Calculations on SiHF2 on (131)-oriented C54 TiSi2 with a mixed Si/Ti terminating layer (crystal axes chosen so that a < b < c) with rev-vdW-DF2 (remark: this method missed its lab check) yield a formation energy referenced to gas-phase HF, SiH4 and H2 of -3.97 eV.
With optB88-vdW//rev-vdW-DF2, we obtain for Ir(CH3C(O)CHC(CH2)O)(CO)2 adsorbed on Si-terminated IrSi(011) (axes b < a < c) (remark: the same calculation in rev-vdW-DF2 missed its lab check; a bond is so stretched that an adsorbate may be little more than its pieces) an E_form using solid Ir and CH4, H2O and H2 gases as references of 6.72 eV.
With optB88-vdW//rev-vdW-DF2, we obtain for Al(CH2CHCH2)(CH3) adsorbed on Al/Ir-terminated IrAl(110) (remark: the same calculation in rev-vdW-DF2 missed its lab check) a formation energy referenced to solid Al and gas-phase CH4 and H2 of 1.16 eV.
Calculations on interstitial chlorine in amorphous InGaZnO4 (at a site where it rests at charge -1 as a chloride ion, with Cl bonded to Ga at 2.59 Å, Zn at 2.60 Å, In at 2.65 Å, In at 2.86 Å, Fermi level at the conduction band minimum, against ½Cl2) with HISS (remark: a learned potential made the glass; not checked against measurements; one site in one model) yield an energy required to form the defect in charge state -1 of 0.01 eV.
Calculations on an O vacancy near the interface of SiO2 on the polar faces of GaN (1.8 Å into the amorphous SiO2 from interface 2, the N face, (000-1), of GaN against SiO2, at a site bonded to 1 Ga + 1 Si, Fermi level at the VBM of GaN, against O2 molecules) with DFT-r2SCAN (remark: one site in one model; not checked against measurements) yield a formation energy of the 0 charge state of 4.07 eV.
Calculations on adsorbed cyclo[C(CH2CH3)(SiCl2)CHCHCHCH] on the Si-terminated CoSi2(111) surface with optB88-vdW//rev-vdW-DF2 (remark: the same calculation in rev-vdW-DF2 missed its lab check) yield a ΔE_form (ref. CH4(g), SiH4(g), HCl(g), H2(g)) of 4.18 eV.
With r2SCAN+rVV10//rev-vdW-DF2, we obtain for adsorbed CH2C(CH2)N on Al-terminated θ-CuAl2(001) (remark: the same calculation in rev-vdW-DF2 missed its lab check; the surface itself rearranges) a formation energy referenced to gas-phase CH4, NH3 and H2 of 2.04 eV.
With DFT-HSE06, we obtain for interstitial H near the Si2N2O/Si(001) interface (4.5 Å into the amorphous Si2N2O from interface 2, bonded to 1 N at charge +1, bonded to 2 Si at charge -1, Fermi level at the VBM of Si, against H2 molecules) (remark: one site in one model; its depth differs with its charge; not checked against measurements) a formation energy of the +1 charge state of -1.40 eV.
With r2SCAN+rVV10//rev-vdW-DF2, we obtain for BCl2 on the (111) surface of nickel (remark: the same calculation in rev-vdW-DF2 missed its lab check) a formation energy referenced to gas-phase HCl, BH3 and H2 of -3.05 eV.
With rev-vdW-DF2, we obtain for cyclo[CH2CH2CH2CHCHCH] adsorbed on Cu(111) (remark: this method missed its lab check) a formation energy ΔEf with respect to gaseous CH4 and H2 of 5.36 eV.
Calculations on interstitial Cl in amorphous In-Zn oxide (In:Zn = 1:3) (at a site where it rests at charge -1 as a chloride ion, with Cl bonded to Zn at 2.51 Å, Zn at 2.53 Å, In at 2.71 Å, Zn at 2.75 Å, Fermi level at the conduction band minimum, against ½Cl2) with DFT-HSE06 (remark: a learned potential made the glass; not checked against measurements; one site in one model) yield an energy required to form the defect in charge state -1 of -0.35 eV.
With RPBE//rev-vdW-DF2, we obtain for SiH3SiH2 on Mo(110) with 6.2 preadsorbed Br atoms per nm² (periodic surface cell of 1.12 square nanometres) (remark: the same calculation in rev-vdW-DF2 missed its lab check on clean surfaces; an adsorbed state may be short-lived) a formation energy ΔEf with respect to gaseous SiH4 and H2 of 0.13 eV and an E_ads − E_ads(clean surface), positive if weaker of 1.73 eV.
Calculations on adsorbed CH3N on β-phase Mo2N(001) with a mixed Mo–N termination with r2SCAN+rVV10//rev-vdW-DF2 (remark: the same calculation in rev-vdW-DF2 missed its lab check) yield a formation energy referenced to gas-phase CH4, NH3 and H2 of 0.27 eV.
Calculations on Ni(CO)3 adsorbed on Si-terminated NiSi2(111) with optB88-vdW//rev-vdW-DF2 (remark: the same calculation in rev-vdW-DF2 missed its lab check) yield an E_form using solid Ni and CH4, H2O and H2 gases as references of 4.81 eV.
With rev-vdW-DF2, we obtain for Ru(cyclo[C(CHCH3)CHCHCHCH])(dmpd) adsorbed on Ru(10-11) (dmpd: 2,4-dimethylpentadienyl) (remark: this method missed its lab check; close to its periodic image, so may depend on the cell's size; some starts fell apart, so it may be short-lived) a formation energy referenced to solid Ru and gas-phase CH4 and H2 of 9.95 eV.
With rev-vdW-DF2, we obtain for atomic O coadsorbed with 2.9 preadsorbed CH2CHCH2 per nm² on Ir(111) (periodic surface cell of 1.03 square nanometres) (remark: this method missed its lab check on clean surfaces) a formation energy ΔEf with respect to gaseous H2O and H2 of 0.34 eV and an E_ads − E_ads(clean surface), positive if weaker of -0.10 eV.
Calculations on O_i near the SiO2/Si3N4 interface (5.5 Å into the amorphous SiO2 from interface 1, bonded to 2 Si at charge 0, bonded to 2 Si at charge -2, Fermi level at the VBM of amorphous Si3N4, against O2 molecules) with HISS (remark: one site in one model; not converged with the cell's size; its depth differs with its charge; not checked against measurements) yield a formation energy of the -2 charge state of 5.39 eV.
With DD-PBE0, we obtain for interstitial chlorine in amorphous gallium zinc oxide (Ga:Zn = 5:1) (at a site where it rests at charge -1 as a chloride ion, with Cl bonded to Ga at 2.26 Å, Fermi level at the conduction band minimum, against ½Cl2) (remark: a learned potential made the glass; not checked against measurements; one site in one model; includes a lasting rearrangement of the glass) an energy required to form the defect in charge state -1 of -2.25 eV.
With HSE06 (relaxed in HSE06), we obtain for interstitial F in amorphous In-Ga-Zn oxide (In:Ga:Zn = 2:1:3) (at a site where it rests at charge -1 as a fluoride ion, with F bonded to Zn at 2.13 Å, In at 2.36 Å, In at 2.45 Å, Fermi level at the conduction band minimum, against ½F2) (remark: a learned potential made the glass; not checked against measurements; one site in one model) an energy required to form the defect in charge state -1 of -2.62 eV.
Calculations on an interstitial O2 molecule in a-InGaZnO of composition In:Ga:Zn = 5:1:3 (adjacent to a void, where the charge 0 state is a triplet O2 molecule with no metal bound to either O, Fermi energy at the conduction band edge, relative to gaseous O2) with DFT-HSE06 (remark: a learned potential made the glass; not checked against measurements, and a related check on crystals missed; without dispersion; one site in one model) yield an energy required to form the defect in charge state 0 of 0.77 eV, an energy required to form the defect in charge state -1 of 0.67 eV and an energy required to form the defect in charge state -2 of 0.96 eV.
Calculations on interstitial fluorine in amorphous indium gallium oxide (In:Ga = 1:5) (fluoride site at q = -1, F–Ga bond lengths 1.98 and 2.01 Å, Fermi level at the CBM, referenced to ½F2) with DD-PBE0 (remark: a learned potential made the glass; not checked against measurements; one site in one model) yield an energy required to form the defect in charge state -1 of -3.82 eV.
Calculations on the N-for-O substitution in amorphous In-Zn oxide with 1 In to every 5 Zn (fourfold oxygen site, Zn–O bonds of 1.96, 1.99, 2.01 and 2.09 Å before substitution, εF at the CBM, ½N2 and ½O2 as references) with DFT-r2SCAN (remark: a learned potential made the glass; not checked against measurements, and a related check on crystals missed; a single hole may be bound too weakly; one site in one model) yield an energy required to form the defect in charge state 0 of 4.37 eV.
With HISS, we obtain for interstitial chlorine in amorphous indium zinc oxide (In:Zn = 1:1) (three-coordinate chloride site when q = -1, r(Zn–Cl) = 2.56 Å, r(In–Cl) = 2.62 and 2.80 Å, EC − EF = 0, ½Cl2 reference state) (remark: a learned potential made the glass; not checked against measurements; one site in one model; includes a lasting rearrangement of the glass) an energy required to form the defect in charge state -1 of -0.61 eV.
Calculations on Rh(C2H5) on the Al/Rh-terminated (110) surface of RhAl with optB88-vdW//rev-vdW-DF2 (remark: the same calculation in rev-vdW-DF2 missed its lab check) yield a formation energy referenced to solid Rh and gas-phase CH4 and H2 of 1.79 eV.